Simulation summary

Compound & Symmetry & Case & Method & Remark & Result \\
\hline
Ta(110) clean surface & - & reaction CoCp(CO)2 → Co(C5H5)(CO)* + CO* (dissociative adsorption), 1.23 nm² cell & r2SCAN+rVV10 & this method missed its lab check on barriers; a structure isn't fully relaxed & surface reaction barrier from the adsorbed reactant, E_act 0.42 eV; transition-state energy relative to the separated reactants -6.38 eV \\
PtAl2 & Fm-3m & N interstitial migration & r2SCAN + harmonic transition-state theory & not checked against measurements; the lowest interstitial has a host atom off its site, which may take a high barrier to reach; in the undisturbed crystal it would dissolve less, bind to vacancies much more strongly and perhaps move faster & log₁₀ D (D in m²/s) at 100 °C -25.7; log₁₀ D (D in m²/s) at 400 °C -17.3; log₁₀ D (D in m²/s) at 800 °C -13.4; diffusion E_a (local Arrhenius slope, 400 °C) 1.39 eV; log10 D_0 (D_0 in m²/s, T = 400 °C) -6.8 \\
amorphous In-Ga-Zn-O (In:Ga:Zn = 10:1:1) & - & In atom (bonded to 6 O; 3.68 Å from the defect) at an O vacancy holding one H (charge -1; as H on metal; the missing O was bonded to 3 In; nearest metals In at 1.8 Å, In at 2.2 Å, In at 2.2 Å, In at 2.9 Å and In at 3.6 Å) & LAK on r2SCAN geometries & such values missed their lab check, which had only other elements; a learned potential made the glass; it may ionize in a larger cell; metals trap two of the electrons, and in HSE06 such forms are almost never as stable as charge +1 & quadrupole coupling constant C_Q of ¹¹⁵In -224 MHz \\
argutite (GeO2) & - & Ni substituting for Ge (NiGe), charge -1, spin 1/2, about D2h symmetry, nucleus: Ge with 6 O at 1.85 to 1.92 Å, 2.84 Å from the atom with the most spin, mean of 2 alike & PBEsol on HSE06 geometries & - & ⁷³Ge quadrupolar coupling constant -18.9 MHz; Voronoi spin population of the atom 0.000 electrons \\
Nb6/Rh(111) & - & lowest form found, unreacted with the surface & GGA-PBEsol & the same calculation in r2SCAN+rVV10 missed its lab check & average adatom–adatom binding energy per atom of the cluster, isolated-adatom reference (positive = attractive) -0.23 eV; binding energy of one atom to the rest of the adsorbed cluster, relative to an isolated adatom (positive if bound) -0.12 eV; energy per metal atom referenced to the bulk phase of the metal 0.26 eV; fragmentation energy, N → 4 + 2 atoms, both fragments adsorbed 0.18 eV; fragmentation energy, N → 3 + 3 atoms, both fragments adsorbed 0.05 eV \\
β-Ga2O3 (space group C2/m) doped with 6.3×10²⁰ cm⁻³ Ti substituting for 1.67% of the Ga & - & periodic array of neutral dopants, site beside 6 O, at the undoped r2SCAN lattice, no spin-orbit coupling & r²SCAN & not checked against measurements; dopant states pin the Fermi level, so the carrier count is an estimate & height of the Fermi level above the conduction band bottom 0.312 eV \\
gaseous Pd(hfac) & - & name: (hexafluoroacetylacetonato)palladium & G0W0@ωB97X-D3(BJ)//ωB97X-D3(BJ) & not checked against measurements & binding energy of occupied level 1, counted from the highest, with levels of like energy grouped 9.5 eV; binding energy of occupied level 2, counted from the highest, with levels of like energy grouped 9.5 eV; binding energy of occupied level 3, counted from the highest, with levels of like energy grouped 9.8 eV; binding energy of occupied level 4, counted from the highest, with levels of like energy grouped 10.3 eV; binding energy of occupied level 5, counted from the highest, with levels of like energy grouped 10.6 eV; binding energy of occupied level 6, counted from the highest, with levels of like energy grouped 10.7 eV \\
reaction AlH3(N(CH3)3)* → AlH2(N(CH3)3)* + H* on Al/Sc-terminated Al3Sc(111) precovered with 3.4 N(CH3)2 per nm² & - & 1.16 nm² cell & r2SCAN+rVV10//rev-vdW-DF2 & the same calculation in rev-vdW-DF2 missed its lab check on clean surfaces' barriers; the layer rearranges into a higher form than its reference, and a lower one may exist & apparent activation barrier, referenced to the gas-phase reactant -0.51 eV \\
α-cristobalite SiO2(101) with 4.9 single silanols per nm² & - & reaction O-Sn(OMe)3* + H2O → O-Sn(OH)(OMe)2* + MeOH (co-reactant's ligand exchange; following O-H* + Sn(OMe)4 → O-Sn(OMe)3* + MeOH; the grafted Sn is bonded to one O and one OH of the surface), 1.63 nm² cell & HSE06-D3(BJ)//r2SCAN+rVV10 & r2SCAN+rVV10 missed its lab check on barriers & E(TS) − E(adsorbed reactants) 0.43 eV; transition-state energy relative to the separated reactants -0.44 eV; reverse barrier from the adsorbed products 0.36 eV; overall barrier E_b (biggest climb from any state to a downstream state, up to and including desorption) 0.95 eV \\
monoclinic ZrO2 & P21/c & H–Y defect pair (H(i)–Y(Zr)), charge +1, spin 1/2, about C1 symmetry, nucleus: O with 2 Zr at 2.03 to 2.10 Å and 1 Y at 2.16 Å, 2.74 Å from the atom with the most spin & r2SCAN on HSE06 geometries & a lower, rearranged state exists & Voronoi spin population of the atom 0.016 electrons \\
wurtzite AlN & P63mc & Mg on Al's site next to Zn on Al's site, charge +1, spin 3/2, about C1 symmetry, nucleus: N with 3 Al at 1.88 to 1.92 Å and 1 Zn at 2.02 Å, 6.11 Å from the atom with the most spin & HSE & the ground state is unsure & ¹⁴N isotropic hyperfine coupling constant 4.44 MHz; axial part b of the ¹⁴N hyperfine interaction (A∥ = a_iso + 2b) 6.64 MHz; ¹⁴N NQCC 3.94 MHz; EFG asymmetry parameter η 0.08; Voronoi spin population of the atom 0.421 electrons; integrated s spin density inside the atomic PAW sphere 0.010 electrons \\
sp²-bonded amorphous BN with a single Rh interstitial & - & charge +1, Fermi level at mid-gap, mean over cells' lowest sites & DD-PBE0 on r2SCAN geometries & not checked against measurements; the glass is a bond-switching model; the guest binds to a flaw of the glass in some cells; the glass settled further in some cells & solution energy referenced to the isolated Rh atom -3.34 eV \\
gas-phase ion-pair formation e⁻ + LaCl3(NMe3) → LaCl2(NMe3)⁺ + Cl⁻ + e⁻ & - & - & B2GP-PLYP-D3(BJ)//ωB97X-D3(BJ) & not checked against measurements & thermochemical onset at 0 K 7.13 eV \\
amorphous In-Zn oxide (In:Zn = 1:5) & - & O atom (bonded to 1 In and 3 Zn; to 2 In and 2 Zn without the defect; 3.94 Å from the defect) at interstitial H (charge -1; as H on metal; nearest metals Zn at 1.7 Å, In at 1.9 Å, In at 2.8 Å, Zn at 2.8 Å and Zn at 2.9 Å) & r²SCAN & such values missed their lab check; a learned potential made the glass; usually not the lowest form at this charge & ¹⁷O QCC (C_Q) -1.24 MHz; EFG asymmetry parameter η 0.71 \\
HfO2 & Pca21 & Sc on Hf's site next to Zr on Hf's site, charge 0, spin 1/2, about C1 symmetry, nucleus: O with 1 Zr at 2.02 Å, 1 Hf at 2.10 Å and 1 Sc at 2.16 Å, 2.69 Å from the atom with the most spin & HSE & the electron may be partly the host's own & N_p↑ − N_p↓ in the atom's PAW sphere 0.030 electrons \\
bare tetragonal SrTiO3(001), TiO2-ended & - & ordered monolayer of the amine C6H7N (R-NH2 → RNH2*, R = phenyl) & r2SCAN+rVV10 on rev-vdW-DF2 geometries & not checked against measurements; a small difference, which magnifies errors; at one density or more, not every molecule is bonded to the surface & differential reaction energy per molecule from 3.30 to 4.95 molecules/nm² (negative = favorable) -0.8 eV \\
Br_Se-doped wurtzite CdSe (P63mc, 1.39% of Se sites, 2.4×10²⁰ cm⁻³) & - & periodic array of neutral dopants, at the undoped r2SCAN+rVV10 lattice, no spin-orbit coupling & LAK on r2SCAN geometries & the same calculation in HSE06 missed its lab check & calculated carrier-induced bandgap shift at matched electron density (undoped host, uniform neutralising background) -0.001 eV; optical gap widening in a charged cell of the undoped host with as many extra electrons and a uniform positive background 0.828 eV; electron effective mass from the plasma frequency (undoped host in jellium, same n) 0.269 m_e; Drude plasma frequency of the pristine host with the same electron concentration and a uniform compensating background 1.12 eV \\
ordered Hf0.5Zr0.5O2 & Pc & O–W defect pair (O(i)–W(Hf)), polar orthorhombic phase, Hf and Zr in alternate (001) planes, charge +1, spin 1/2, about C1 symmetry, nucleus: O with 1 W at 1.91 Å, 1 O at 1.97 Å, 1 Hf at 2.18 Å and 1 Zr at 2.46 Å, part of the defect, 1.97 Å from the atom with the most spin & r2SCAN on HSE06 geometries & this charge is never the stable one; the sign means little, as η is near 1 & nuclear quadrupole coupling constant of ¹⁷O 4.05 MHz \\
interstitial O atom near the interface of a SiO2 layer on Si(111) & - & 2.9 Å into the amorphous SiO2 from interface 1, bonded to 1 O + 1 Si at charge 0, bonded to 2 Si at charge -2 & HSE & one site in one model; includes a wider rearrangement of the stack; this method missed its lab check; includes rebonding & mass-weighted atomic displacement on charge capture or emission, ΔQ (0/-2) 17.6 amu^½ Å \\
aqueous reaction of H3PO4 with SiF3–N(SiH3)2 (a molecular model of silicon nitride) to cleave the Si–N linkage & - & no further explicit waters, etchant at 1 mol/L, associative path & DLPNO-CCSD(T)/CBS//B3LYP-D4 plus ωB97M-V/SMD solvation & this method missed its lab check; the change with temperature is unreliable; ωB97M-V's Si-N barriers are far below those from measured etch rates & per-bond log10 TST rate (rate in s⁻¹) for 1 M etchant at T = 80 °C 3.3; per-bond log10 TST rate (rate in s⁻¹) for 1 M etchant at T = 160 °C 3.4 \\
clean W(110) surface & - & C atom (bonded to 3 H and C; 2.8 Å above the adsorbate-free surface's top heavy atom) of intact adsorbed ZnEt2, coverage 0.88 per nm² & r2SCAN on r2SCAN+rVV10 geometries & at best metastable, as a reacted form is lower & net Bader charge of the carbon atom in the ground state -0.03 e; QTAIM charge of C in the presence of the core hole, including the hole's charge -1.12 e; Bader electrons gained by the adsorbate upon core-hole creation (overestimates the charge transfer) 0.53 \\
bare Pt(111) surface & - & ordered monolayer of the thiol C12H23F3S (R-SH → RS* + ½ H2, R = 12,12,12-trifluorododecyl), 3.75 molecules per nm², 1 per cell & optB88-vdW on rev-vdW-DF2 geometries & not checked against measurements; noisy by about 0.05 eV & work function of the bare surface 5.98 eV \\
CH3CH2I on CO/Ru(0001) at a precoverage of 9.8 CO/nm² & - & 1.02 nm² cell & optB88-vdW//rev-vdW-DF2 & the same calculation in rev-vdW-DF2 missed its lab check on clean surfaces & ΔE_ads (negative for stable adsorption) -1.37 eV; change in adsorption energy relative to the clean surface (positive = weaker binding) 0.03 eV \\
amorphous In-Ga-Zn-O (In:Ga:Zn = 1:1:2) & - & Zn atom (with a share of the trapped electrons; neighbours O at 1.98, 2.00 and 2.22 Å; nearest metal In at 2.67 Å; 1.42 Å from the defect) at an O vacancy with one H 3.7 Å away (charge -1; as H on metal; the missing O was bonded to 2 Ga and 1 Zn; the metals nearest to the vacant site are Zn at 1.4 Å, In at 1.9 Å, Zn at 2.3 Å, Ga at 3.0 Å and Zn at 3.3 Å) & LAK ΔSCF on r2SCAN geometries & not checked against measurements; a learned potential made the glass; metals trap two of the electrons, and in HSE06 such forms are almost never as stable as charge +1; without the cell's charged background, about 0.2 eV higher per unit of positive charge & core-electron binding energy shift ΔCEBE of Zn 2p from the Zn mean in the defect-free film 0.11 eV \\